DFT results

PBE0-D3(BJ) gives gaseous [Be(OEt)2]2 a shortest Be–O bond distance between the central atom and a ligand of 1.451 Å, a maximum centre–ligand Be–O bond distance of 1.578 Å, an IAO partial charge of the central Be atom of 1.62 e, a central-atom Be charge from Bader charge analysis of 1.73 e and a distance between the two central atoms of 2.201 Å.